Simulation summary

formula  space group  system  theory  remark  energy of formation [eV/atom]  experimental value
Ga3P2As  P3m1  -  DFT (LDA)  -  -0.4  -
YGa3  Pm-3m  -  SCAN  -  -0.6  -
ScBN2  Cm  -  DFT-r2SCAN  doubtful: it includes the strain energy of another functional's geometry  -1.3  -
Eu3Pd6Ge2  Im-3m  -  PBE+U  -  -0.7  -
SrPbTi2O6  Cmcm  -  DFT-r2SCAN  doubtful: it includes the strain energy of another functional's geometry  -3.0  -
Ta3SbS10  P4mm  -  r2SCAN+rVV10  doubtful: it includes the strain energy of another functional's geometry  -0.4  -
AlBNP  R3m  -  revPBE+D3(BJ)  doubtful: it includes the strain energy of another functional's geometry  -0.8  -
LiIrAl2  Fm-3m  -  DFT-PBEsol  -  -0.7  -
wurtzite GaSb  P63mc  started as Cmc21  DFT-PBEsol  -  -0.1  GaSb (F-43m): formation enthalpy -41.8 kJ/mol, or -0.217 eV/atom (298 K)
Cu6AlGe  Pmm2  -  DFT-PBEsol  -  -0.1  -
Pb3Sn2S2Se3  R-3m  -  DFT-PBE  -  -0.5  -
Al4GaP7N12  P3m1  -  DFT-r2SCAN  -  0.0  -
MoSeTe  P-6m2  -  DFT-PBE  doubtful: it includes the strain energy of another functional's geometry  -0.5  -
Al3PAs2  P3m1  -  rSCAN  doubtful: it includes the strain energy of another functional's geometry  -0.7  -
ordered InSb0.75P0.25  P-43m  -  DFT-r2SCAN  -  -0.2  -
Co5B2Si  I4/mcm  -  DFT-PBE  -  -0.3  -